Calculated properties

ordered CoVSe₁.₅S₁.₅ (#6) (1 + 1 superlattice) was studied in optPBE-vdW, where its average DOS within approximately ±0.4 eV of the Fermi level equals 0.663 states/eV per atom. Mn₂FeIr₂CoAlGa (#25) (1 + 1 superlattice) was studied in HISS, where its computed bandgap equals 0.0 eV.